## free-standing ZrO2 slab (parent phase: polar orthorhombic Pca21, orientation: (011), cation layers: 8), polar axis [001], H2O-covered surfaces (4 H2O/38 Å² each)
r2SCAN on r2SCAN+rVV10 geometries results
remark: not checked against measurements; some molecules are loosely bound and turn easily; sensitive to the arrangement of H
vacuum level at the polarization's positive face minus that at its negative face: -0.87 eV

## free-standing HfO2 slab (parent phase: polar orthorhombic Pca21, orientation: (011), cation layers: 8), polar along c, added Cl⁻/H⁺ ion pairs at 1 per 37 Å² cell, anion on the positive face and cation on the negative
PBEsol on r2SCAN+rVV10 geometries results
remark: not checked against measurements; sensitive to the arrangement of H
vacuum level at the polarization's positive face minus that at its negative face: 2.54 eV

## free-standing Hf0.5Zr0.5O2 slab (parent phase: polar orthorhombic Pca21, orientation: (111), cation layers: 2), polarization along c, alternating Hf and Zr planes, 4 O per 45 Å² cell on each surface replaced by 2 F each
r2SCAN on r2SCAN+rVV10 geometries results
remark: not checked against measurements; it may have no barrier to the lower form; only metastable
vacuum level at the polarization's positive face minus that at its negative face: -0.43 eV